Simulation summary

crystal & space group & method & C_abs/V of a small sphere in water (400–700 nm) [μm²/μm³] & C_abs/V of a small sphere in water (700–1350 nm) [μm²/μm³] \\
\hline
Ti2TaSi2 & P4/mbm & r2SCAN & 14 & 5.1 \\
orthorhombic Ag3 In1 Y2 & No. 69 & r2SCAN & 28 & 6.0 \\
Ru4Al13 & C2/m & r2SCAN & 9.3 & 6.5 \\
cubic Ba2 O6 Rh1 Sb1 & No. 225 & r2SCAN & 4.2 & 1.3 \\